r2SCAN on r2SCAN+rVV10 geometries gives one HCl molecule in porous organosilicate glass (SiCOH) with a CH3:Si ratio of 2:3 (Si27C18O45H54 model) (at the migration bottleneck of one glass model, centred 2.37 Å from the nearest atom before gas insertion, tightest contact 2.27 Å from guest H to host H) (remark: not checked against measurements; the glass is a bond-switching model; a lower path may be missing) a barrier to permeation (highest point of the easiest path through the glass, relative to the free gas) of -0.08 eV and a barrier to diffusion (highest point of the easiest path through the glass, relative to the lowest site) of 0.21 eV.
r2SCAN+rVV10 predicts that one H2 molecule in a-SiO2 (at one supercell's bottleneck, ringed by 9 Si and 9 O atoms and centred 2.6 Å from the nearest atom of the empty host, with a closest H–O contact of 2.39 Å) (remark: not checked against measurements; a learned potential made the glass; one of the path's saddles is unconfirmed, so the barrier may be too low) has a barrier to permeation (highest point of the easiest path through the glass, relative to the free gas) of -0.01 eV, a barrier to diffusion (highest point of the easiest path through the glass, relative to the lowest site) of 0.11 eV and a zero-point correction to the barrier to permeation of 0.06 eV.
rev-vdW-DF2 on r2SCAN+rVV10 geometries gives one He atom in a-AlN (bottleneck in one glass cell, ring composition 4 Al + 4 N, center-to-nearest-atom distance 1.82 Å in the unperturbed host, shortest contact r(He···Al) = 1.96 Å) (remark: not checked against measurements; a learned potential made the glass) a barrier to permeation (highest point of the easiest path through the glass, relative to the free gas) of 2.45 eV and a barrier to diffusion (highest point of the easiest path through the glass, relative to the lowest site) of 1.76 eV.
r2SCAN on r2SCAN+rVV10 geometries gives one N2 molecule in a-SiCN:H with 21 at.% H (modeled as Si46N32C26H28) (in the limiting constriction of one cell, whose centre lies 1.21 Å from the nearest atom of the undistorted network, shortest contact 1.93 Å for N···H) (remark: not checked against measurements; the glass is a bond-switching model; for the intact gas, which may also react with the glass; the gas only turns or shifts at the saddle; the gas is partly an ion, which semilocal DFT favours) a barrier to permeation (highest point of the easiest path through the glass, relative to the free gas) of 4.74 eV and a barrier to diffusion (highest point of the easiest path through the glass, relative to the lowest site) of 4.68 eV.
PBE0-D3(BJ) on r2SCAN+rVV10 geometries gives one HF molecule in fluorosilicate glass (SiOF) with 7% F (modelled as Si36F8O68) (at one cell's bottleneck, in a ring of 7 Si and 7 O atoms, centred 2.06 Å from the nearest atom of the undisturbed glass, closest contact H to O 1.77 Å) (remark: not checked against measurements; the glass is a bond-switching model) a barrier to permeation (highest point of the easiest path through the glass, relative to the free gas) of 0.09 eV and a barrier to diffusion (highest point of the easiest path through the glass, relative to the lowest site) of 0.49 eV.
rev-vdW-DF2 on r2SCAN+rVV10 geometries gives one H2 molecule in a-Al2SiO5 (at one supercell's bottleneck, ringed by 5 Al, 1 Si and 6 O atoms and centred 1.75 Å from the nearest atom of the empty host, with a closest H–O contact of 1.90 Å) (remark: not checked against measurements; a learned potential made the glass) a barrier to permeation (highest point of the easiest path through the glass, relative to the free gas) of 1.26 eV.
r2SCAN on r2SCAN+rVV10 geometries gives one H2 molecule in amorphous SiO2 with one OH group to six Si (modelled as Si36O75H6) (at one cell's bottleneck, in a ring of 9 Si and 9 O atoms, centred 1.75 Å from the nearest atom of the undisturbed glass, closest contact H to H 2.06 Å) (remark: not checked against measurements; the glass is a bond-switching model) a barrier to permeation (highest point of the easiest path through the glass, relative to the free gas) of 0.39 eV and a barrier to diffusion (highest point of the easiest path through the glass, relative to the lowest site) of 0.45 eV.
r2SCAN on r2SCAN+rVV10 geometries predicts that one Kr atom in a-Si3N4 (at one supercell's bottleneck, ringed by 6 Si and 6 N atoms and centred 1.71 Å from the nearest atom of the empty host, with a closest Kr–N contact of 2.45 Å) (remark: not checked against measurements; a learned potential made the glass; bonds of the glass change) has a barrier to permeation (highest point of the easiest path through the glass, relative to the free gas) of 9.06 eV and a barrier to diffusion (highest point of the easiest path through the glass, relative to the lowest site) of 7.03 eV.
PBE0-D3(BJ) on r2SCAN+rVV10 geometries predicts that one HCl molecule in hydrogenated amorphous silicon carbide (SiC:H) with 42% H (modelled as Si40C44H60) (at one cell's bottleneck, centred 1.48 Å from the nearest atom of the undisturbed glass, closest contact H to H 0.96 Å) (remark: not checked against measurements; the glass is a bond-switching model; for the intact gas, which may also react with the glass; the gas reacts beyond the saddle) has a barrier to permeation (highest point of the easiest path through the glass, relative to the free gas) of 2.20 eV and a barrier to diffusion (highest point of the easiest path through the glass, relative to the lowest site) of 2.04 eV.
rev-vdW-DF2 on r2SCAN+rVV10 geometries gives one Cl2 molecule in phosphosilicate glass (PSG) with P:Si = 1:8 (Si32P4O74 model) (at one supercell's bottleneck, ringed by 9 Si, 1 P and 10 O atoms and centred 1.9 Å from the nearest atom of the empty host, with a closest Cl–O contact of 2.76 Å) (remark: not checked against measurements; the glass is a bond-switching model) a barrier to permeation (highest point of the easiest path through the glass, relative to the free gas) of 1.65 eV and a barrier to diffusion (highest point of the easiest path through the glass, relative to the lowest site) of 1.56 eV.
rev-vdW-DF2 on r2SCAN+rVV10 geometries predicts that one H2 molecule in x = 1.5 composition of a-SiOₓ modeled by Si44O66 (at one supercell's bottleneck, ringed by 10 Si and 9 O atoms and centred 2.51 Å from the nearest atom of the empty host, with a closest H–O contact of 2.22 Å) (remark: not checked against measurements; the glass is a bond-switching model) has a barrier to permeation (highest point of the easiest path through the glass, relative to the free gas) of 0.06 eV and a barrier to diffusion (highest point of the easiest path through the glass, relative to the lowest site) of 0.17 eV.
rev-vdW-DF2 on r2SCAN+rVV10 geometries gives one NO molecule in a-Si4O5N2 (at the bottleneck of one cell, ring of 7 Si, 2 N and 5 O atoms, centered 1.81 Å from the nearest atom of the unperturbed glass, shortest contact N–O 2.17 Å) (remark: not checked against measurements; a learned potential made the glass; the search can miss sites where the gas takes an electron or reacts) a barrier to permeation (highest point of the easiest path through the glass, relative to the free gas) of 2.21 eV and a barrier to diffusion (highest point of the easiest path through the glass, relative to the lowest site) of 2.45 eV.
r2SCAN on r2SCAN+rVV10 geometries gives one Ar atom in hydrogenated amorphous silicon, with 10% H (modelled as H12Si108) (remark: not checked against measurements; a learned potential made the glass) a barrier to permeation (highest point of the easiest path through the glass, relative to the free gas, median over 5 cells) of 4.42 eV and a barrier to diffusion (highest point of the easiest path through the glass, relative to the lowest site, median over 5 cells) of 4.42 eV.
rev-vdW-DF2 on r2SCAN+rVV10 geometries predicts that one Kr atom in SiOCN glass (H atomic fraction 11%, model stoichiometry Si40O40N18C10H14) (at one supercell's bottleneck, ringed by 7 Si, 2 N and 5 O atoms and centred 1.83 Å from the nearest atom of the empty host, with a closest Kr–O contact of 2.57 Å) (remark: not checked against measurements; the glass is a bond-switching model) has a barrier to permeation (highest point of the easiest path through the glass, relative to the free gas) of 3.50 eV and a barrier to diffusion (highest point of the easiest path through the glass, relative to the lowest site) of 3.86 eV.
PBE0-D3(BJ) on r2SCAN+rVV10 geometries predicts that one H2 molecule in a-Ta2O5 (at one supercell's bottleneck, ringed by 6 Ta and 6 O atoms and centred 1.74 Å from the nearest atom of the empty host, with a closest H–O contact of 2.11 Å) (remark: not checked against measurements; a learned potential made the glass; bonds of the glass change) has a barrier to permeation (highest point of the easiest path through the glass, relative to the free gas) of 1.37 eV and a barrier to diffusion (highest point of the easiest path through the glass, relative to the lowest site) of 1.58 eV.
r2SCAN on r2SCAN+rVV10 geometries predicts that one triplet O2 molecule in Si44N62H26 model of a-SiN:H with 20% hydrogen content (at the bottleneck of one cell, in a ring of 7 Si and 7 N atoms, centered 1.27 Å from the nearest atom of the unperturbed glass, shortest contact O–H 1.76 Å) (remark: not checked against measurements; the glass is a bond-switching model; the search can miss sites where the gas takes an electron or reacts; for the intact gas, which may also react with the glass; the gas is partly an ion, which semilocal DFT favours; some of the gas's spin passes to the glass) has a barrier to permeation (highest point of the easiest path through the glass, relative to the free gas) of 4.19 eV and a barrier to diffusion (highest point of the easiest path through the glass, relative to the lowest site) of 3.81 eV.
PBE0-D3(BJ) on r2SCAN+rVV10 geometries predicts that one NH3 molecule in low-k organosilicate glass (SiCOH) with a 1:1 CH3:Si ratio (Si22C22O33H66 supercell) (at the migration bottleneck of one glass model, centred 1.61 Å from the nearest atom before gas insertion, tightest contact 1.97 Å from guest H to host H) (remark: not checked against measurements; the glass is a bond-switching model; one of the path's saddles is unconfirmed, so the barrier may be too low; a lower path may be missing; the top is approximate, as no saddle converged) has a barrier to permeation (highest point of the easiest path through the glass, relative to the free gas) of 0.00 eV and a barrier to diffusion (highest point of the easiest path through the glass, relative to the lowest site) of 0.38 eV.
rev-vdW-DF2 on r2SCAN+rVV10 geometries gives one H2 molecule in hydrogenated amorphous carbon with 36 atomic percent hydrogen (simulated as C96H54) (at the migration bottleneck of one glass model, centred 1.69 Å from the nearest atom before gas insertion, tightest contact 1.77 Å from guest H to host H) (remark: the same calculation in r2SCAN+rVV10 missed its lab check on average over such films; the glass is a bond-switching model) a barrier to permeation (highest point of the easiest path through the glass, relative to the free gas) of 0.67 eV and a barrier to diffusion (highest point of the easiest path through the glass, relative to the lowest site) of 0.77 eV.
rev-vdW-DF2 on r2SCAN+rVV10 geometries predicts that one Cl2 molecule in organosilicate glass (SiCOH) with 25% of the bridging O atoms replaced by CH2 (Si32C16O48H32 supercell) (bottleneck in one cell, ring of 8 Si + 1 C + 7 O, center 1.9 Å from the closest atom of the pristine glass, closest contact d(Cl–H) = 2.37 Å) (remark: not checked against measurements; the glass is a bond-switching model; for the intact gas, which may also react with the glass; one of the path's saddles is unconfirmed, so the barrier may be too low) has a barrier to permeation (highest point of the easiest path through the glass, relative to the free gas) of 3.72 eV and a barrier to diffusion (highest point of the easiest path through the glass, relative to the lowest site) of 4.18 eV.
r2SCAN on r2SCAN+rVV10 geometries predicts that one Ne atom in H-free a-SiO_xC_y with 9 at.% C (cell composition Si42C10O64) (at one supercell's bottleneck, ringed by 10 Si, 1 C and 9 O atoms and centred 2.34 Å from the nearest atom of the empty host, with a closest Ne–O contact of 2.43 Å) (remark: not checked against measurements; the glass is a bond-switching model) has a barrier to permeation (highest point of the easiest path through the glass, relative to the free gas) of 0.25 eV and a barrier to diffusion (highest point of the easiest path through the glass, relative to the lowest site) of 0.31 eV.
rev-vdW-DF2 on r2SCAN+rVV10 geometries gives one N2 molecule in a-Si2N2O (at one cell's bottleneck, in a ring of 6 Si, 5 N and 1 O atoms, centred 1.83 Å from the nearest atom of the undisturbed glass, closest contact N to N 2.33 Å) (remark: not checked against measurements; a learned potential made the glass; for the intact gas, which may also react with the glass) a barrier to permeation (highest point of the easiest path through the glass, relative to the free gas) of 3.82 eV and a barrier to diffusion (highest point of the easiest path through the glass, relative to the lowest site) of 2.91 eV.
rev-vdW-DF2 on r2SCAN+rVV10 geometries gives one H2O molecule in a-HfSiO4 (remark: not checked against measurements; a learned potential made the glass; for the intact gas, which may also react with the glass; in some cells a lower path may be missing, or the barrier is only a lower bound for its path, or the gas only turns or shifts at the saddle, or one of the path's saddles is unconfirmed, so the barrier may be too low) a barrier to permeation (highest point of the easiest path through the glass, relative to the free gas, median over 5 cells) of 0.58 eV and a barrier to diffusion (highest point of the easiest path through the glass, relative to the lowest site, median over 5 cells) of 1.64 eV.
rev-vdW-DF2 on r2SCAN+rVV10 geometries gives one H2O molecule in x = 1.75 composition of a-SiOₓ modeled by Si40O70 (remark: not checked against measurements; the glass is a bond-switching model) a barrier to permeation (highest point of the easiest path through the glass, relative to the free gas, median over 5 cells) of 0.43 eV and a barrier to diffusion (highest point of the easiest path through the glass, relative to the lowest site, median over 5 cells) of 0.86 eV.
r2SCAN+rVV10 predicts that one Kr atom in a-SiCN:H with 39 at.% H (modeled as Si36N22C28H54) (in the limiting constriction of one cell, whose centre lies 1.09 Å from the nearest atom of the undistorted network, shortest contact 2.51 Å for Kr···H) (remark: not checked against measurements; the glass is a bond-switching model) has a barrier to permeation (highest point of the easiest path through the glass, relative to the free gas) of 0.93 eV, a barrier to diffusion (highest point of the easiest path through the glass, relative to the lowest site) of 1.06 eV and a zero-point correction to the barrier to permeation of 0.02 eV.
PBE0-D3(BJ) on r2SCAN+rVV10 geometries gives one Kr atom in a-ZrO2 (at one supercell's bottleneck, ringed by 5 Zr and 5 O atoms and centred 1.68 Å from the nearest atom of the empty host, with a closest Kr–O contact of 2.55 Å) (remark: not checked against measurements; a learned potential made the glass; bonds of the glass change; a lower path may be missing) a barrier to permeation (highest point of the easiest path through the glass, relative to the free gas) of 6.37 eV and a barrier to diffusion (highest point of the easiest path through the glass, relative to the lowest site) of 3.91 eV.
r2SCAN on r2SCAN+rVV10 geometries predicts that one H2 molecule in amorphous TiO2 (at one cell's bottleneck, in a ring of 4 Ti and 4 O atoms, centred 1.83 Å from the nearest atom of the undisturbed glass, closest contact H to O 1.91 Å) (remark: not checked against measurements; a learned potential made the glass; for the intact gas, which may also react with the glass) has a barrier to permeation (highest point of the easiest path through the glass, relative to the free gas) of 1.54 eV and a barrier to diffusion (highest point of the easiest path through the glass, relative to the lowest site) of 1.30 eV.
r2SCAN on r2SCAN+rVV10 geometries predicts that one He atom in methylated silica glass (SiCOH) with three Si atoms per methyl group (simulation cell Si30C10O55H30) (at the bottleneck of one cell, in a ring of 11 Si and 11 O atoms, centered 1.78 Å from the nearest atom of the unperturbed glass, shortest contact He–H 2.09 Å) (remark: not checked against measurements; the glass is a bond-switching model) has a barrier to permeation (highest point of the easiest path through the glass, relative to the free gas) of 0.25 eV and a barrier to diffusion (highest point of the easiest path through the glass, relative to the lowest site) of 0.25 eV.
r2SCAN on r2SCAN+rVV10 geometries gives one Kr atom in BPSG (Si28B6P4O75 model, Si:B:P = 14:3:2) (site: bottleneck of one cell, ring atoms: 7 Si, 1 B, 3 P, 11 O, center to nearest atom of undisturbed glass: 2.3 Å, closest contact: Kr–O 2.76 Å) (remark: not checked against measurements; the glass is a bond-switching model) a barrier to permeation (highest point of the easiest path through the glass, relative to the free gas) of 1.33 eV and a barrier to diffusion (highest point of the easiest path through the glass, relative to the lowest site) of 1.31 eV.
rev-vdW-DF2 on r2SCAN+rVV10 geometries predicts that one NH3 molecule in a-BN with sp² hybridization (at one supercell's bottleneck, ringed by 6 B and 6 N atoms and centred 1.88 Å from the nearest atom of the empty host, with a closest H–N contact of 1.82 Å) (remark: not checked against measurements; the glass is a bond-switching model; for the intact gas, which may also react with the glass; a lower path may be missing) has a barrier to permeation (highest point of the easiest path through the glass, relative to the free gas) of 3.07 eV and a barrier to diffusion (highest point of the easiest path through the glass, relative to the lowest site) of 4.61 eV.
rev-vdW-DF2 on r2SCAN+rVV10 geometries predicts that one N2 molecule in SiBCN glass (H atomic fraction 8%, model stoichiometry Si28B24N54C8H10) (at the diffusion bottleneck of one model cell, within a ring of 8 silicon, 3 boron and 11 nitrogen atoms, centred 1.91 Å from the nearest atom of the undistorted glass, with a closest contact of 2.21 Å between N and H) (remark: not checked against measurements; the glass is a bond-switching model; for the intact gas, which may also react with the glass) has a barrier to permeation (highest point of the easiest path through the glass, relative to the free gas) of 1.32 eV.
PBE0-D3(BJ) on r2SCAN+rVV10 geometries gives one H2 molecule in a-TiSi2O6 (at one supercell's bottleneck, ringed by 3 Ti, 4 Si and 7 O atoms and centred 2.22 Å from the nearest atom of the empty host, with a closest H–O contact of 2.05 Å) (remark: not checked against measurements; a learned potential made the glass) a barrier to permeation (highest point of the easiest path through the glass, relative to the free gas) of 0.30 eV and a barrier to diffusion (highest point of the easiest path through the glass, relative to the lowest site) of 0.48 eV.